Formula	Space group	Functional	Result
RuCoPtCu	No. 99	DFT-PBEsol	E_form 0.1 eV per atom
Na7AgB4O10	No. 1	DFT-PBE	volume per atom 12 Å³ per atom